Calculated properties

At the rev-vdW-DF2 level, Rh(111) with adsorbed Al(CH₃)F (remark: this method missed its lab check; some starts fell apart, so it may be short-lived) shows a formation energy relative to Al(s), CH₄(g), HF(g) and H₂(g) of -2.58 eV. At the ωB97M-V//r2SCAN+rVV10 level, Zr(NMe2)4 adsorbed on Si(100)-(2×1), with one OH and one H on each dimer, and every OH on the same side of the row (coverage 0.85 × 10¹⁴ cm⁻², molecular state) (remark: not checked against measurements; at best metastable, as a reacted form is lower in r2SCAN+rVV10) shows an adsorption energy E_ads (negative = exothermic) of -1.25 eV. According to optB88-vdW//r2SCAN+rVV10, the reaction BuCCH → C6H9* + H* (by C-H scission, opening one of the surface's Si-O bonds; BuCCH = 1-hexyne) on methyl-terminated amorphous SiO₂ with residual OH (2.8 Si-CH₃ and 1.4 OH per nm²), a model of SiOCH (1.45 nm² surface unit cell) (remark: r2SCAN+rVV10 missed its lab check on barriers; one patch of a glass that a learned potential made; the slab may have a lower form) has an energy barrier with respect to the adsorbed state of 2.57 eV and a transition-state level, with the zero of energy at the separated reactants of 1.59 eV. At the r2SCAN+rVV10 with PBEsol's Born charges and ε∞ level, rutile TiO2 with 1 Si for Ti in 8 formula units ((101) film clamped to the lattice of SnO2, space group P1, the ideal rutile cell's axes, single domain at 0 K and fixed strain) (remark: this method missed its lab check; the cell is polar, so this may be a frozen ferroelectric's response; r2SCAN+rVV10 missed a lab check of how strain shifts anatase's soft mode; undoped rutile TiO2 comes out much too soft) shows a field-induced polarization perpendicular to the film at 1 MV/cm, for the softer field polarity of 4.78 μC cm⁻² and an electrostatic energy density stored at 1 MV/cm in the dielectrically softer direction along the film normal of 2.40 J/cm³. According to PBE0-D3(BJ)/SMD//B3LYP-D4, acid hydrolysis of the Si–N bond in the SiCN cluster model Si(CH₂SiH₃)(OH)₂-NHSiH₃ by aqueous H₃O⁺ (plus 3 explicit H2O, etchant conc. 1 M, proceeding associatively) (remark: this method missed its lab check; ωB97M-V's Si-N barriers are far below those from measured etch rates) has a free energy of activation ΔG_act (25 °C, max. rise from reactants or any prior minimum) of 42.9 kJ/mol and a log₁₀(k_TST/s⁻¹) per bond (25 °C, [etchant] = 1 M) of 5.3. At the optB86b-vdW level, a bilayer of WSSe (Se-W-S from the bottom) on WSe2 midway between AbA BaB and AbA CbC stacking (stacking listed bottom to top, anions in uppercase, layers strained to a common in-plane lattice constant) (remark: not checked against measurements) shows a potential step (top vacuum minus bottom vacuum) of -712.6 mV. According to LC-ωPBE-D3(BJ)/SMD//B3LYP-D4, the aqueous cleavage of the B-O bond of B(OH)2-OSi(OH)3 (a cluster model of borosilicate glass) by HF with HCl (associative route in 1 M pre-associated etchant with 3 extra explicit solvent waters) (remark: this method missed its lab check) has a G(reactant complex) − G(separated reactants) at 25 °C of 26.4 kJ/mol, a G_rel of the B–F bond-forming, H-transfer transition state TS1 (25 °C, zero at separated reactants) of 38.9 kJ/mol, a free energy of intermediate 1 (adduct) at 25 °C with respect to the separated reactants of 26.4 kJ/mol, a ΔG of the second intermediate vs. separated reactants (adduct, 25 °C) of 28.2 kJ/mol, a free energy of the third transition state (B-O bond breaking) with respect to the isolated reactants at 25 °C of 37.6 kJ/mol and a G(product complex) − G(separated reactants) at 25 °C of 17.5 kJ/mol. According to PBE0-D3(BJ) on r2SCAN+rVV10 geometries, the reaction Si-O + HBr → Si-Br + H-O of one molecule with one Si-O bond in organosilica glass (SiCOH) with equimolar CH3 and Si (model composition Si₂₂C₂₂O₃₃H₆₆) (attack on Si bonded to 3 O and 1 C, cleaving one typical 1.63 Å bond to O that bridges 2 Si at 130°) (remark: not checked against measurements; the glass is a bond-switching model) has an encounter complex energy relative to the infinitely separated molecule and glass of -0.31 eV. According to r2SCAN molecular dynamics, a PKA on the O sublattice of hafnium(IV) oxide (HfO₂) (monoclinic baddeleyite, a < b < c, β = 99°, PKA coordinated by 4 Hf, 192-atom supercell at 0 K, recoil direction about 3° from [001] and 50° from the direction to a bonded neighbor, impact parameter 0.2 Å to the O atom 2.6 Å ahead) has a largest single-atom E_kin excluding the struck atom, following a recoil of 11.9 eV of 3.3 eV, a largest single-atom E_kin excluding the struck atom, following a recoil of 17.2 eV of 4.7 eV and a largest single-atom E_kin excluding the struck atom, following a recoil of 18.8 eV of 4.7 eV. According to RPBE on rescaled r2SCAN geometries, (0001) cleavage with Ca replacing Ru atoms at the fracture plane in elemental ruthenium (Ru) (P6₃/mmc) (1 Ca per 4 primitive in-plane unit cells (planar density 3.95 × 10¹⁴ cm⁻²), electrically neutral cell, fracture plane between layers initially 2.13 Å apart) (remark: not checked against measurements) has a relaxed W_sep (total for the two surfaces) of 2.75 J m-2. At the r2SCAN + T-matrix and Boltzmann transport level, Zn on Be's site in wurtzite BeO (P63mc) (charge -2, no free-carrier scattering, 1e20 defects/cm³, 300 K, relaxation-time approximation) (remark: this method missed its lab check on dopants that give free carriers; the defect's scattering is probably a little low) shows an upper cutoff frequency for 50% of the cumulative phonon thermal conductivity of 8.9 THz and a mean free path below which phonons carry 50% of the heat of 28 nm. According to DFT (r2SCAN), an O atom (bonded to 1 In, 1 Ga and 1 Zn; 3.08 Å from the defect) at interstitial H (charge -1; as H on metal; nearest metals Zn at 1.5 Å, Ga at 2.1 Å, In at 2.6 Å, In at 3.2 Å and Ga at 3.5 Å) in amorphous In-Ga-Zn oxide (In:Ga:Zn = 2:1:1) (remark: such values missed their lab check; a learned potential made the glass; usually not the lowest form at this charge; the sign means little, as η is near 1) has a C_Q (e²qQ/h) of ¹⁷O of -2.31 MHz and an EFG tensor asymmetry of 0.96. According to r2SCAN+rVV10, Hf(NMe2)4 adsorbed on β-Si3N4(0001) with 6.0 OH and 6.0 NH per nm² (coverage 0.67 × 10¹⁴ cm⁻², molecular state) (remark: the surface is metastable, as it has a lower form; at best metastable, as a reacted form is lower in r2SCAN+rVV10) has a closest H···N hydrogen-bonding contact, surface O-H as donor of 1.77 angstrom, a largest change in hafnium-nitrogen bond length on adsorption of -0.032 angstrom and a largest change in carbon-nitrogen bond length on adsorption of 0.017 angstrom. According to rev-vdW-DF2 on r2SCAN+rVV10 geometries, the reaction Si-O + HF → Si-F + H-O of one molecule with one Si-O bond in MgSiO₃ (amorphous) (reaction at Si in 4-fold O coordination, cleaving a representative 1.7 Å bond to O that is linked to 2 Si and 1 Mg at 110° and 111° to the cleaved bond) (remark: barely checked against measurements; a learned potential made the glass; other bonds change too; probably about 0.2 eV too low, to judge by coupled cluster on molecules; the search is unsure in glasses with a metal) has a barrier height ΔE‡ relative to the infinitely separated molecule and glass of 1.49 eV and a ΔE‡ relative to the molecule's lowest minimum beside the bond of 0.12 eV. At the PBE0-D3(BJ)//ωB97X-D3(BJ) level, the SeOF₃ + F⁻ channel of DEA to gaseous SeOF₄ (remark: not checked against measurements) shows a thermochemical reaction threshold ΔE(0 K) of -0.34 eV. At the RPBE//rev-vdW-DF2 level, CH₃CH(CH₃)CH₃ adsorbed on the Hf/N-terminated HfN(100) surface (remark: the same calculation in rev-vdW-DF2 missed its lab check; the program warned about an electronic state) shows an E_ads (negative if bound) of 0.31 eV and a ΔE_form (ref. CH₄(g) and H₂(g)) of 2.68 eV.